Simulation summary

Compound & Space group & Case & Theory & Remark & Result \\
\hline
methylated amorphous SiO2 (a model of SiOCH), with 2.8 Si-CH3 and 1.4 OH per nm² & - & reaction O-[C3H9Si]* + Ru(EtCp)(NC4H4) → O-Ru(NC4H4)* + [C3H9Si]EtCp (Ru(EtCp)(NC4H4) = (ethylcyclopentadienyl)(pyrrolyl)ruthenium) at a full inhibitor layer of (dimethylamino)trimethylsilane (bound by SiMe3(NMe2) + H* → SiC3H9* + C2H7N; 0.7 per nm²), 1.45 nm² cell & HSE06-D3(BJ)//r²SCAN+rVV10 & not checked against measurements; one patch of a glass that a learned potential made; the slab may have a lower form & final-state energy with products adsorbed, relative to reactants at infinite separation 2.32 eV; energy of the separated products relative to the separated reactants 3.74 eV \\
amorphous indium gallium zinc oxide with an atomic ratio of In:Ga:Zn = 5:1:6 & - & O atom (bonded to 3 In at 2.08 to 2.14 Å), defect-free, quenched sample 3 & r2SCAN & such values missed their lab check; a learned potential made the glass & nuclear quadrupole coupling constant C_Q of ¹⁷O 3.56 MHz; quadrupole asymmetry parameter η 0.52 \\
isolated system of one neutral potassium atom and one neutral lead atom & - & lowest electronic state found, head-on collision, by centre-of-mass energy & scalar-relativistic r²SCAN & not checked against measurements; lacks spin-orbit coupling, which matters here & distance of closest approach at 1 eV 2.333 Å; distance of closest approach at 3 eV 2.141 Å; distance of closest approach at 10 eV 1.812 Å; distance of closest approach at 30 eV 1.499 Å; distance of closest approach at 100 eV 1.166 Å \\
Ge & - & pair made of an interstitial H atom and a vacancy, net spin 0 μB at charge -1 and 1 μB at charge -2 & HISS & the spin is unsure; such barriers missed their lab check, and real ones can be far lower & classical activation energy for electron capture at charge -1, from the CC diagram 0.34 eV; Marcus barrier height for electron trapping at the defect with charge -1 0.48 eV \\
orthorhombic Ta$_{3}$N$_{5}$ & - & F on the N site, on the 8f site with 3 Ta neighbours at a mean 2.01 Å, with the pure elements as reservoirs & rev-vdW-DF2 with HSE06 band edges & not checked against measurements & E$_{form}$ (E$_{F}$ at midgap) -3.57 eV; q minimizing the formation energy E$_{f}$(q) at E$_{F}$ = E$_{g}$/2 above the VBM 2 e \\
gaseous HfF(NH3)⁺ & - & singlet, cation of: amminefluorohafnium & r²SCAN-D4//ωB97X-D3(BJ) & - & ΔE(singlet → triplet) excluding zero-point energy 0.11 eV \\
gas-phase ligand exchange Cu(iPr-amd) + Al(CH3)2Cl → CuCl + Al(iPr-amd)(CH3)2 & - & iPr-amd: N,N'-diisopropylacetamidinate & ωB97X-D3(BJ) & - & R_Cu–N (reacting bond in reactant 1) 2.02 Å; Mayer bond index for the Cu-N bond that reacts in the first reactant 0.97; Hirshfeld stockholder charge of the first reactant's copper atom 0.36 e; R_Al–Cl (reacting bond in reactant 2) 2.11 Å; Mayer bond order (MBO) of the reactive Al–Cl bond in the second reactant 1.14; Hirshfeld charge of the aluminum atom in the second reactant 0.58 e \\
initially bare TiN(100), then modified (N replaced by 2 O: 2.8 per nm²) & - & recoil ejection of TiO from the surface, kick along the outward normal to the group TiO as a whole, which has 3 Ti-N and 2 Ti-O bonds to the surface and whose Ti lies 1.64 Å below the highest atom, 0.71 nm² cell at 0 K & r²SCAN molecular dynamics & not checked against measurements; the threshold for a recoil of one of its atoms alone could be quite different & E$_{th}$ for recoil ejection 6.66 eV; ratio of the threshold recoil energy T$_{th}$ to the fixed-atom removal energy E$_{rem}$ 0.96 \\
Ta_1 on Cu(110) & - & - & r²SCAN+rVV10 & this method missed its lab check on metal adatoms; one such structure, met by chance & adsorption energy relative to the gas-phase atom after incorporation into or restructuring of the surface -6.153 eV \\
reaction Ni(cyclo[C(CHCH3)CHCHCHCH])* → Ni* + cyclo[C(CHCH3)CHCHCHCH]* on Ni/Si-terminated NiSi(111) & - & - & r²SCAN+rVV10//rev-vdW-DF2 & this method puts whole depositions too far uphill & energy of reaction with all species adsorbed separately 0.54 eV \\
Ti adatom at a close-packed Mo(110) step & - & - & transition-state theory on PBEsol with r²SCAN+rVV10's prefactor & the same calculation in r2SCAN+rVV10 missed its lab check on barriers & hopping rate per path along the step edge, at its foot, at 25 °C 35000 s⁻¹; hopping rate per path along the step edge, at its foot, at 100 °C 1.4e+06 s⁻¹; hopping rate per path along the step edge, at its foot, at 250 °C 8.9e+07 s⁻¹; hopping rate per path along the step edge, at its foot, at 400 °C 9.1e+08 s⁻¹ \\
pristine W(110) & - & surface W atom (bonded to 10 W, and to 2 C and Pt of the adsorbate; 0.1 Å above the adsorbate-free surface's top heavy atom) beside reacted Pt(MeCp)Me3 (split into C8H13Pt (on W) and CH3 (on W)), coverage 0.88 per nm² & PBEsol ΔSCF on r²SCAN+rVV10 geometries & its lab check passed, but had no case like this; other products may be lower & BE(W 4f7/2) relative to the Fermi edge with single-line experimental calibration 31.40 eV; tungsten 4f7/2 core-electron binding energy shift (ΔCEBE) from the same level in the substrate 0.01 eV \\
Ge-Ge bond cleavage in GeH(OH)$_{2}$-GeH$_{3}$ (a cluster model of germanium) by OH⁻ in aqueous solution & - & 3 further explicit waters, etchant at 1 mol/L, associative path & r²SCAN-D4/SMD//B3LYP-D4 & this method missed its lab check; the change with temperature is unreliable; ωB97M-V's barriers for Ge and SiGe are far above those from measured etch rates & log10 of the Eyring rate constant per bond (s⁻¹) at 80 °C and 1 M etchant 2.1 \\
bixbyite In$_{2}$O$_{3}$ & - & Zn on the In site, charge +1, spin 1, on the In site with 6 O at a mean 2.19 Å, about C2 symmetry, nucleus: In with 6 O at 2.12 to 2.27 Å, 2.27 Å from the atom with the most spin, mean of 2 alike & r²SCAN on HSE06 geometries & a lower, rearranged state exists & e²Qq/h of ¹¹⁵In 166 MHz; net spin within the atom's Voronoi cell -0.005 electrons \\
rocksalt-structured MgO/BeO superlattice with (111) interfaces & - & 2 and 1 cation planes in turn, stress-free, space group P1, pseudocubic axes a ≤ b ≤ c, single domain at 0 K and fixed strain & PBEsol & not checked against measurements; the rock-salt cell is probably only metastable; the rock-salt cell is far from its ideal form; functionals give different space groups; r2SCAN+rVV10 misses the rise in permittivity seen in real (Be,Mg)O films & average static permittivity ⟨ε$_{s}$⟩ 9.38; out-of-plane static dielectric constant 9.83; static ε$_{r}$ (E ∥ a) 9.38; static permittivity ε$_{b}$ 9.45; static dielectric constant along c 9.31 \\
beta-Ga$_{2}$O$_{3}$ & C2/m, no. 12 & P on the O site, charge -1, on the O site with 3 Ga at 1.84 to 1.94 Å, atom: O with 4 Ga at 1.89 to 2.13 Å, 2.8 Å from the defect & r²SCAN ΔSCF & such values missed their lab check & oxygen 1s core-electron binding energy minus its value at the same site in the defect-free lattice -0.89 eV; O 1s core-level binding energy shift relative to the average over O sites in the perfect crystal -0.79 eV; initial-state term of ΔE$_{B}$(O 1s) (defective minus perfect crystal, same site) -0.77 eV; final-state term of the O 1s CLS (referenced to the equivalent site in the defect-free bulk) -0.12 eV \\
amorphous InGaZnO4 of low density (5.53 g/cm³) & - & O atom (neighbours Ga at 1.86 Å (which has 4 O), Zn at 1.98 Å (2 O), Zn at 2.01 Å (5 O), In at 2.30 Å (5 O); 3.09 Å from the defect) at an O vacancy (charge +1; the missing O was bonded to 2 In, 1 Ga and 1 Zn; nearest metals Zn at 1.7 Å, Ga at 1.9 Å, In at 2.3 Å, In at 2.7 Å and Zn at 3.8 Å) & r2SCAN & a learned potential made the glass; this form is never the stable one in HSE06 & s-like net spin within the atom's PAW radius 0.004 electrons; on-site p spin magnetisation within the PAW radius 0.058 electrons \\
gaseous IrBr & - & name: iridium monobromide & PBE0-D3(BJ)//ωB97X-D3(BJ) & the singlet is spin-contaminated, so the true gap is probably about twice this & electronic energy difference (singlet minus triplet) 0.33 eV \\
Si$_{3}$H$_{8}$* + F* → SiH$_{3}$SiH$_{2}$SiH$_{2}$* + HF* on the Si-terminated PtSi(011) surface (b < a < c) & - & - & harmonic transition-state theory on r²SCAN+rVV10//rev-vdW-DF2 & the same calculation in rev-vdW-DF2 missed its lab check on barriers; only an estimate, as no saddle converged & log10 of the forward rate constant in s⁻¹ at 200 °C, per site at unit coverages -5.9; log10 of the forward rate constant in s⁻¹ at 300 °C, per site at unit coverages -2.7; log10 of the forward rate constant in s⁻¹ at 400 °C, per site at unit coverages -0.5; base-10 logarithm of the per-site reverse rate constant in s⁻¹ at 300 °C and unit coverages 4.7 \\
non-crystalline In-Ga oxide of metal composition In:Ga = 1:1 & - & O atom (bonded to 1 In and 2 Ga; 2.76 Å from the defect) at an O vacancy holding one H (charge -1; as H on metal; the missing O was bonded to 3 In; nearest metals In at 1.6 Å, In at 2.1 Å, Ga at 3.1 Å, In at 3.5 Å and In at 3.6 Å) & r2SCAN & such values missed their lab check; a learned potential made the glass; it may ionize in a larger cell; metals trap two of the electrons, and in HSE06 such forms are almost never as stable as charge +1 & nuclear quadrupole coupling constant C_Q of ¹⁷O 6.14 MHz; quadrupole asymmetry parameter η 0.20 \\
surface-hydroxylated m-HfO$_{2}$($\bar{1}$11) (2.3 OH_t and 2.3 OH_br per nm²) & - & surface Hf atom (bonded to 7 O; 1.8 Å below the adsorbate-free surface's top heavy atom) beside reacted SiMe3(OMe) (split into C3H9Si (on O) and CH3O (on Hf)), coverage 0.76 per nm² & HSE06 ΔSCF on r²SCAN+rVV10 geometries & its lab check passed, but had no case like this; its calibration, in a metal, may not carry over; other products may be lower; less sure for a transition metal in a compound & Hf 4f7/2 XPS peak position on a binding-energy scale zeroed at the adsorbate-free surface's vacuum level and calibrated with one measured line 21.49 eV \\
gas-phase dissociation TiF4(PMe3)⁻ → TiF3(PMe3) + F⁻ & - & - & ωB97M-V//ωB97X-D3(BJ) & not checked against measurements & ΔE$_{diss}$(0 K) 3.17 eV \\
Br-terminated Si(100)-(2×1) (one Br per dimer atom) & - & one impact of a neutral 35 eV Ar atom, incident along the normal, aimed at a point 0.1 Å from the middle of the widest gap between the top atoms, on a line that passes 1.90 Å from Si 1.2 Å below the top and 0.15 Å from Si 2.5 Å below the top, slab at 0 K, at the moment of the greatest force on the projectile & PBEsol on r²SCAN geometries & not checked against measurements; one trajectory, not a mean & E$_{pot}$ relative to the resting slab plus the isolated projectile 17.13 eV \\
monolayer WSe2 on a polar monolayer of α-In2Se3-type Ga2Se3 & - & 2×2 on √3×√3 cells, rotated by 30°, the polar layer strained to fit, the polar layer's dipole towards WSe2, which lies on its fourfold side & r²SCAN+rVV10 & not checked against measurements & theoretical VBM–CBM gap 1.46 eV \\